When a vanadium-on-niobium substitution in niobium carbide (NbC) (Fm-3m) is calculated with r²SCAN (remark: not checked against measurements), the solution energy of V relative to bulk V and bulk Nb is 0.56 eV.
We ran PBEsol + Landauer transport on the (42-61) twin interface in WC-type TaN (remark: the same calculation in r2SCAN missed its lab check on pure metals' clean boundaries; sensitive to the cell, as the crystal has few channels) and found that its specific resistance (resistance × area) is 60.7 fΩ m², its mean electron reflectance is 73.2 % and its Landauer conductance per unit area is 0.01207 ×10¹⁵ S/m².
When the band of the rock of CH3 bonded to C (mixed with the skeletal bend at N bonded to two C and Hf; Hf-N stretch of N bonded to two C and Hf; the 6th highest in wavenumber of 7 such; one mode per cell) at the reacting site after the step O-H* + Hf(NEt2)4 → O-Hf(NEt2)3* + HNEt2 on (101) surface of α-cristobalite SiO2 with 4.9 Q³ silanols/nm² (1.6 nm² cell) is calculated with r2SCAN+rVV10 (remark: not checked against measurements; the product may have lower forms), the IR band intensity per simulation cell (electric field along the surface normal) is 1.3 km/mol.
We ran LAK on r2SCAN geometries on an O atom (bonded to 2 In and 2 Zn; 3.92 Å from the defect) at an O vacancy holding two H (charge +2; as one H on metal and a hydroxyl; the missing O was bonded to 1 In and 3 Zn; nearest metals Zn at 1.9 Å, Zn at 2.0 Å, In at 2.2 Å, Zn at 2.2 Å and Zn at 2.8 Å) in a-In-Zn-O (cation ratio In:Zn = 1:2) (remark: such values missed their lab check; a learned potential made the glass) and found that its C_Q(¹⁷O) is 0.89 MHz.